Computed values

Crystal; Space group; System; Functional; Result
B2 IrAl; Pm-3m; +2% uniaxial strain along [110]; DFT (r2SCAN); mean atomic volume 14 Å^3/atom
Hf-Nb-Ir compound Hf3Nb3Ir2; Pmm2; -; PET-OMat-S (machine-learned potential); formation enthalpy -0.4 eV per atom
Ag1 Cd1 Li1 S4 Si1; I-4; -; GAM; formation enthalpy -0.6 eV per atom
Ba1 La1 O6 Sr1 Ta1; Cm; +1.5% uniaxial strain along [001]; sX-LDA; calculated bandgap 4.8 eV